First-principles data

Formula; Space group; System; Method; Remark; Result
Be2C; Fm-3m; -2.25% uniaxial strain along [111], other dimensions held; DFT (r2SCAN); -; electron band mass 0.29 m0
tetragonal Au4Ti; #87; -; SCAN; doubtful; near-Fermi-level density of states (DOS, window half-width ≈ 0.2 eV) 0.400 states/eV per atom
monoclinic Pt3TiSi4; #6; at 6 gigapascals; DFT (PBEsol); -; near-Fermi-level density of states (DOS, window half-width ≈ 0.2 eV) 0.568 states/eV per atom
tetragonal InTl; #123; -; DFT (LDA); -; volume per atom 26 Å^3/atom